First-principles data

compound	system	theory	remark	result
an O vacancy near the interface of Al2O3 on Al0.25Ga0.75N(0001)	2.9 Å into the amorphous Al2O3 from interface 2, the N face, (000-1), of Al0.25Ga0.75N against Al2O3, at a site bonded to 3 Al	r2SCAN meta-GGA	one site in one model; includes a wider rearrangement of the stack; a lower structure may be missing; the same calculation in HSE06 missed its lab check	transition level above valence band of Al0.25Ga0.75N (+2/0) 1.35 eV
N DB with two Si back bonds and one Al back bond near the Si3N4/Al0.25Ga0.75N interfaces on the polar faces	1.1 Å into the amorphous Si3N4 from interface 1, the metal face, (0001), of Al0.25Ga0.75N against Si3N4	r2SCAN meta-GGA	one site in one model; the glass itself may hold the carrier; the carrier is trapped on other atoms nearby; the same calculation in HSE06 missed its lab check	transition level above valence band of Al0.25Ga0.75N (0/-1) 0.91 eV
a Ga dangling bond (backed by three N) with added F near the interface of SiO2 on the polar faces of Al0.25Ga0.75N	0.5 Å into the Al0.25Ga0.75N from interface 1, the metal face, (0001), of Al0.25Ga0.75N against SiO2	TASK	one site in one model; a lower structure may be missing; the passivant doesn't stay bonded at the defect; the defect moves or rebonds away from this site; the same calculation in HSE06 missed its lab check	transition level above valence band of Al0.25Ga0.75N (0/-1) 3.06 eV